First-principles data

| formula | case | functional | remark | result |
|---|---|---|---|---|
| H/Si(100)-(2×1) at 1 ML coverage (one H on each dimerized Si) | band of the umbrella of CH3 bonded to C (6 modes per cell) at the reacting site after the step Si-H* + Mo(NtBu)2(NMe2)2 → Si-Mo(NtBu)2(NMe2)* + HNMe2, 1.2 nm² supercell | rev-vdW-DF2 | the product may have lower forms | harmonic band position averaged over modes with intensities as weights 1335 cm⁻¹ |
| pristine Mo(110) slab | band of the antisymmetric N-H stretch of NH2 bonded to two Mo (2 modes per cell) at the reacting site after the step N2H4 → NH2* + NH2* (N2H4 dissociates at its N-N bond), 1.1 nm² supercell | r2SCAN+rVV10 | such values missed their lab check in r2SCAN+rVV10; the product may have lower forms | harmonic band position averaged over modes with intensities as weights 3490 cm⁻¹; anharmonic wavenumber estimated from a Morse potential 3321 cm⁻¹; harmonic frequency ω of the deuterated analog (D for H) 2571 cm⁻¹ |
| α-cristobalite SiO2(101) slab bearing 4.9 single silanols (≡Si-OH) per square nanometer of surface | band of the O-H stretch of weakly hydrogen-bonded OH bonded to Si (the higher in wavenumber of 2 such; 2 modes per cell) at the reacting site before the step O-SiMe3* + MoO2Cl2 → O-MoO2Cl* + SiMe3Cl (earlier: SiMe3(NMe2) binds at O-H and loses NMe2 as HNMe2), 1.6 nm² supercell | r2SCAN+rVV10 | such values missed their lab check in r2SCAN+rVV10 | harmonic band position averaged over modes with intensities as weights 3751 cm⁻¹; harmonic frequency ω of the deuterated analog (D for H) 2732 cm⁻¹ |
| alpha-Ge | F–F defect pair (F_i–F_i), at the measured lattice, charge 0, C2h symmetry, local vibrational mode: the 3rd highest of 4, shared by the defect's F and F | HSE06 | the cell may be too small | harmonic wavenumber for a supercell of 64 lattice sites with single-k-point sampling 345 cm⁻¹ |